DFT results

Formula  Symmetry  Case  Theory  Remark  Result
CrV2CN2  Fmmm  (001) in-plane biaxial strain of +1%  r²SCAN  doubtful  calculated energy band gap 0.00 eV
Ca2AuCu4As3  P-4m2  -  r²SCAN  -  average volume per atom 17.7 Å³ per atom
Ru3Ge4  R-3m  -  SevenNet-l3i5 (machine-learned potential)  -  frequency of the lowest Γ-point optical mode (negative values denote imaginary frequencies) 84.82 1/cm
Ti4PtS10  C2/m  with the lattice vectors of Sn4PtS10  rev-vdW-DF2  doubtful  electron band mass 1.67 m_0
Ag5Zn2  P-1  -  r²SCAN  -  cell parameter a 4.868 angstrom; lattice constant b 4.953 angstrom; cell parameter along the c axis 5.012 angstrom; density 9.694 g/cc; average distance from each atom to its closest neighbor 2.756 angstrom
C4Cl3CoO4Si  R3  at a pressure of 3 GPa  HSE06+D3  -  electron band mass 3.82 m_0
VSn4Te10  P-3m1  -  DFT-LDA  -  net spin moment 0.12 μB per atom
ZrPd5Ga  P4/mmm  uniaxial ε_[001] = +2%, ε_⊥ = 0  r²SCAN  -  near-Fermi-level density of states (DOS, window half-width ≈ 0.2 eV) 0.168 states/eV per atom; E_strained − E_unstrained 4.157 meV/atom; uniaxial stress (+ tensile, − compressive) 3.991 GPa